Calculated properties

r2SCAN predicts that crawfordite (Na3Sr(CO3)(PO4)) has an energy separation ΔE to the next valence band of 0.00 eV.